Simulation summary

Tl3Sb2AsTe6 [C2/m, monoclinic] by Hartree-Fock (remark: doubtful: it includes the strain energy of another functional's geometry) -> enthalpy of mixing ΔH_mix from the R-3m end members TlAsTe2 and TlSbTe2 4.874 meV per atom